Simulation summary

- Ge, H interstitial defect next to substitutional N, at the measured lattice, charge 0, atom: Ge with 1 N at 2.08 Å and 3 Ge at 2.43 to 2.51 Å, 2.1 Å from the defect: PBEsol ΔSCF on r2SCAN geometries (remark: such values missed their lab check; one k-point can split like atoms by about 0.3 eV; less sure, as charge may have moved towards the hole) core-level Ge 2p binding-energy shift (relative to the perfect crystal) 0.47 eV
- product complex of the gas-phase silylation Ni(CH2CHCH2)Cp + SiH4 → Ni(SiH3)Cp + CH3CHCH2, singlet state: ωB97M-V//ωB97X-D3(BJ) (remark: not checked against measurements) enthalpy at 298 K relative to the separated reactants -62.5 kJ/mol
- Rh in Fm-3m, free-standing 1.1 nm thick (111) film, 5 atomic layers, 300 K, current along [1-21]: PBEsol on rescaled r2SCAN geometries (remark: not checked against measurements; functionals differ widely on its moments) ballistic conductance per width 26.2 G₀/nm, ballistic conductance per cross-sectional area 1.86 ×10¹⁵ S/m², ratio to the bulk's ballistic conductance per area 0.801, ratio to the bulk's conductivity (at the same constant relaxation time) 0.669
- a-InGaZnO4 (low density, 5.24 g/cc), Zn atom (bonded to 4 O at 1.93 to 1.99 Å), melt-quench model no. 1, without defects: r2SCAN with semicore states (remark: such values missed their lab check; a learned potential made the glass) quadrupole coupling C_Q of ⁶⁷Zn 11.7 MHz
- rupture of the Si–Cl bond on acid (H3O⁺) hydrolysis of SiCl2(OH)-Cl in water, 3 added explicit waters, c(etchant) = 1 mol/L, along the associative path: DLPNO-CCSD(T)/CBS//B3LYP-D4 plus ωB97M-V/SMD solvation (remark: this method missed its lab check; the change with temperature is unreliable; probably too high, as the hydronium must stay beside the bond) log10 of the Eyring rate per bond in s⁻¹ (80 °C, 1 mol/L of etchant) -0.4, log10 of the Eyring rate per bond in s⁻¹ (160 °C, 1 mol/L of etchant) 0.1
- a free-standing (010) film of 7 cation layers cut from monoclinic (P21/c) HfO2, bare: r2SCAN+rVV10 (remark: not checked against measurements) mean cation Bader charge in cation layer 1 (counted from the surface, mean of both faces) 2.61 e, mean cation Bader charge in cation layer 2 (counted from the surface, mean of both faces) 2.64 e, mean cation Bader charge in cation layer 3 (counted from the surface, mean of both faces) 2.65 e, mean cation Bader charge in cation layer 4 (counted from the surface, mean of both faces) 2.65 e
- Ti(0001) + 0.8 F nm⁻² (terrace), etch step *TiF + *F → TiF2(g) (the Ti is an adatom, and takes F from the terrace), in-plane supercell area: 1.19 nm2: transition-state theory on r2SCAN+rVV10 (remark: not checked against measurements; a higher saddle may lie on the way; r2SCAN+rVV10's magnetism here may be an artefact; the products lie above the transition state) log10 of the rate constant of crossing the barrier in s⁻¹ (25 °C) 2.9, log10 of the rate constant of crossing the barrier in s⁻¹ (250 °C) 7.3, log10 of the rate constant of crossing the barrier in s⁻¹ (600 °C) 9.6
- quartz (SiO2) in P3_221, no. 154, O-site P, charge 0, C1 symmetry, atom: the defect's P, with 2 Si as neighbours: r2SCAN on-site force constant (stiffest axis, with all other atoms held) 22.8 eV/Å², on-site force constant (middle axis, with all other atoms held) 15.4 eV/Å², on-site force constant (softest axis, with all other atoms held) 3.31 eV/Å²
- H interstitial near the SiO2–Si(110) interface, 7.5 Å into Si, measured from interface 2, 2 Si bonds (q = +1), 1 Si bonds (q = -1): r2SCAN (remark: one site in one model; a metastable level in HSE06; the same calculation in HSE06 missed its lab check) transition level above valence band of Si (+1/0) 0.65 eV, transition level above valence band of Si (0/-1) 0.47 eV
- gaseous In(allyl): PBE0-D3(BJ) In-C distance (centre to ligand) 2.539 Å, intrinsic atomic orbital charge on the central In 0.36 e, Bader charge on the central In 0.52 e
- clean copper (111) surface, reaction [C4H4N]* + Hf(NMe2)4 → NMe2* + [C4H4N]Hf(NMe2)3* (Hf(NMe2)4 = tetrakis(dimethylamido)hafnium) at a full inhibitor layer of pyrrole (bound by pyrrole → C4H4N* + ½ H2; 4.0 per nm²), 1.48 nm² periodic slab model: optB88-vdW//r2SCAN+rVV10 (remark: not checked against measurements) transition-state energy (relative to the separated reactants) 0.67 eV, activation barrier (from the adsorbed state) 1.73 eV
- Al(CH3CH(CH2)CH3)2F* on NiAl(110) with mixed Al/Ni termination: rev-vdW-DF2 (remark: this method missed its lab check on binding energies) harmonic free energy of adsorption at 10 Pa (200 °C) -0.30 eV, harmonic free energy of adsorption at 10 Pa (300 °C) 0.00 eV, harmonic free energy of adsorption at 10 Pa (400 °C) 0.29 eV
- the gas-phase reaction As(iBu)Cl2 → AsCl2 + iBu: ωB97M(2)//PBE0-D3(BJ) bond dissociation enthalpy at 298 K 267.1 kJ/mol
- reactant complex of the gas-phase oxidative addition Rh(acac) + SiH2Cl2 → Rh(SiH2Cl)(acac)Cl, triplet; acac: acetylacetonate: ωB97X-D3(BJ) Rh-H distance (additional bond between the two reactants) 1.69 Å, Rh-H Mayer bond order (additional bond between the two reactants) 0.48, total Hirshfeld charge on the first reactant's atoms 0.04 e, net spin population on the first reactant's atoms 1.87
- Si, Nb interstitial defect, spin state with total moment 1 μB for defect charge 0 and 0 μB for defect charge -1: HSE06 transition level above valence band (0/-1) 0.95 eV, transition level below conduction band (0/-1) 0.18 eV [lab value: Si (Fd-3m): defect level below the conduction band = 0.28 eV (single crystal, for Nb, acceptor, interstitial, DLTS)]
- dissociation of ZrOCl2 into ZrOCl and Cl in the gas phase: B2GP-PLYP-D3(BJ)//ωB97X-D3(BJ) (remark: not checked against measurements) bond dissociation energy at 0 K 5.06 eV